HfS₂ (#164), cleavage on the (0001) plane, 1T polytype, cut between atomic planes 3.00 Å apart, with S outermost on both sides by r2SCAN+rVV10 (remark: on a k-mesh that may miss the band edges) -> calculated E_g with the two halves rigidly pulled apart by 0.15 Å 1.36 eV, calculated E_g with the two halves rigidly pulled apart by 0.3 Å 1.40 eV, calculated E_g with the two halves rigidly pulled apart by 0.45 Å 1.42 eV, calculated E_g with the two halves rigidly pulled apart by 0.6 Å 1.45 eV, calculated E_g with the two halves rigidly pulled apart by 0.65 Å 1.46 eV, calculated E_g with the two halves rigidly pulled apart by 0.8 Å 1.48 eV
Mo at the coincidence interface between Rh(111) and bcc Ta(110), substituting on the most open Rh site, one solute atom per 0.75 nm², matched at 6:5 surface cells, rotated by 19.5°, Ta strained by -0.4% and -2.4% by DFT-r2SCAN (remark: not checked against measurements; an idealized interface, with no sites tried inside the Ta) -> E_seg relative to a substitutional site in bulk Rh (negative if bound) 0.94 eV
fluorinated (111) facet of bixbyite Y₂O₃ carrying 3.1 F per square nanometre, ligand transfer F* + AlCl(CH3)2 → CH3* + AlFCl(CH3), which hands CH3 to a top Y atom (originally bonded to 3 O and 3 F), 1.94 nm² cell by r2SCAN+rVV10 (remark: the ligand ends on another atom) -> carbon-yttrium distance in the product between the atoms that were meant to bond 5.85 Å
amorphous In-Ga-Zn oxide (In:Ga:Zn = 4:2:3), Ga atom (bonded to 4 O; 2.44 Å from the defect) at an O vacancy with one H 2.2 Å away (charge -1; as H on metal; the missing O was bonded to 2 In and 2 Ga; the metals nearest to the vacant site are In at 1.5 Å, Zn at 1.7 Å, In at 2.3 Å, Ga at 2.8 Å and Ga at 3.7 Å) by DFT-r2SCAN (remark: not checked against measurements; a learned potential made the glass; metals trap two of the electrons, and in HSE06 such forms are almost never as stable as charge +1; without the cell's charged background, about 0.2 eV higher per unit of positive charge; with the core hole its sign may differ) -> initial-state Ga 1s core-level binding energy shift relative to the Ga average in the defect-free film 0.14 eV, initial-state chemical shift of the Ga 1s XPS binding energy from the same atom's defect-free value 0.01 eV
gaseous NiH(dmamp)⁺, doublet, cation of: (1-dimethylamino-2-methyl-2-propoxo)hydridonickel by r2SCAN-D4//ωB97X-D3(BJ) -> electronic spin-state splitting E_quartet − E_doublet 0.41 eV
rutile (TiO₂), F-for-O substitution, net spin 0 μB at charge +1 and 1 μB at charge 0 by DD-r2SCAN + one-dimensional multiphonon theory with HSE06 coupling (remark: depends on the cell's size; from an extrapolated curve; other routes probably dominate; such values missed their lab check badly, and real capture can be far faster) -> direct NMP electron capture cross section, 300 K, charge state +1 9.5e-17 cm²
a-InGaZnO (In:Ga:Zn = 10:1:1), H atom (neighbours In at 1.73 Å (which has 4 O); nearest O at 2.69 and 2.83 Å) at an O vacancy holding two H (charge 0; as two H on metals; the missing O was bonded to 3 In and 1 Ga; nearest metals Ga at 1.8 Å, In at 2.3 Å, In at 2.4 Å, In at 2.5 Å and In at 3.6 Å) by DFT-r2SCAN (remark: such values missed their lab check, which had only other elements; a learned potential made the glass; includes a lasting rearrangement of the glass) -> C_Q (e²qQ/h) of ²H 0.059 MHz, EFG tensor asymmetry 0.02
in-plane O diffusion at the Rh(111)/TiN(111) coincidence interface (N-terminated TiN), matched at 16:13 surface cells, rotated by 13.9°, TiN strained by -0.4% and -0.4% by RPBE (remark: the same calculation in r2SCAN missed its lab check; an idealized interface; metastable, as the host can rebuild around the defect) -> sum of migration energy along [1̄01] and any defect formation energy 1.86 eV, sum of migration energy along [12̄1] and any defect formation energy 1.86 eV, activation energy difference relative to bulk diffusion, along the easiest direction 0.53 eV, E_a,gb(min) − E_a,bulk + ΔE_seg -0.78 eV
β-Ga₂O₃, Ge–Fe defect pair (Ge_{Ga}–Fe_{Ga}), charge 0, spin 2, on the Ga site with 4 O at a mean 1.84 Å and the Ga site with 6 O at a mean 2.00 Å, about C1 symmetry, nucleus: O with 1 Ge at 1.73 Å, 1 Ga at 1.97 Å and 1 Fe at 2.13 Å, 2.13 Å from the atom with the most spin by DFT-HSE06 -> ¹⁷O principal hyperfine coupling constant (smallest in magnitude) -9.59 MHz, intermediate-magnitude principal value of the ¹⁷O hyperfine tensor -10.7 MHz, principal component of A(¹⁷O) with the largest absolute value -14.8 MHz, core-polarization contribution to the ¹⁷O isotropic hyperfine coupling constant 0.85 MHz
reaction AlH3(N(CH3)3)* → AlH3* + N(CH3)3* on Al/Co-terminated CoAl(110) precovered with 17.6 Co per nm², 0.91 nm² cell by r2SCAN+rVV10//rev-vdW-DF2 (remark: the same calculation in rev-vdW-DF2 missed its lab check on clean surfaces' barriers; the energy of spin polarization is rev-vdW-DF2's; an adsorbed state may be short-lived; it may split as it lands; the barrier may be far too high, as the path may not begin at the reactant's lowest pose; the path may rise further; only an estimate, as no saddle converged; the slab's lower magnetic state isn't used; further bonds break past the saddle) -> forward barrier E_a,fwd, referenced to the adsorbed reactant 3.60 eV
InAlP₂ (#115), interstitial Ta atom by DFT-r2SCAN -> QTAIM charge of the Ta atom with the defect in the +4 charge state 1.46 e, QTAIM charge of the Ta atom with the defect in the +2 charge state 1.04 e, QTAIM charge of the Ta atom with the defect in the +1 charge state 0.82 e, QTAIM charge of the Ta atom with the defect in the 0 charge state 0.73 e, QTAIM charge of the Ta atom with the defect in the -1 charge state 0.48 e
α-quartz SiO2 (P3221), C on Si's site next to S on O's site, in its lowest form at each charge by DD-r2SCAN (remark: its two charges lie on unlike sites or axes; not checked against measurements) -> ε(0/+1) − E_v 3.81 eV, shift per unit pressure of the (+1/0) defect level measured from the valence band edge, E_T − E_V -44 meV/GPa, pressure coefficient of E_C − ε(+1/0) 173 meV/GPa
the reaction Si3H8* → SiH3SiH2* + SiH3* on Si-terminated NiSi2(111) precovered with 5.2 CH2CHCH2 per nm², 1.15 nm² cell by harmonic transition-state theory on RPBE//rev-vdW-DF2 (remark: the layer has a lower arrangement that the search missed; the surface itself rearranges; the search may have missed a lower arrangement of the layer; no saddle, and the path may rise further) -> log10(reaction probability per collision from the gas) at 300 °C, site blocking by the layer ignored -31.8
near-interfacial O_i defect in an a-Al₂O₃/a-InGaZnO₄ stack, 0.9 Å into the amorphous Al2O3 from interface 2, bonded to 2 O at charge +2, bonded to 3 Al at charge -2 by HISS (remark: one site in one model; a metastable level in HSE06; not converged with the cell's size; the same calculation in HSE06 missed its lab check) -> thermodynamic transition level ε(0/-1) relative to the valence band maximum of amorphous InGaZnO₄ 3.28 eV
InAl₃P₄ (#215), interstitial Ru atom, an ordered alloy by r2SCAN with HSE06 band edges (remark: a lower state may be missing; such peaks were too low in GaN) -> peak emission energy E_em for hole capture at charge 0 (if radiative) 1.07 eV
an N dangling bond (backed by two Si) with added F near the interface of Si3N4 on the polar faces of Al0.25Ga0.75N, 3.3 Å into the amorphous Si3N4 from interface 1, the metal face, (0001), of Al0.25Ga0.75N against Si3N4 by HISS (remark: one site in one model; shallow levels aren't counted; a lower structure may be missing; the passivant doesn't stay bonded at the defect; the defect moves or rebonds away from this site; a nearby site is lower; a lower state of another sort isn't counted) -> lowest-energy charge state with the Fermi level at the Al₀.₂₅Ga₀.₇₅N valence band edge 0.00 e, stable charge state for the Fermi level at the Al₀.₂₅Ga₀.₇₅N conduction band minimum -2 e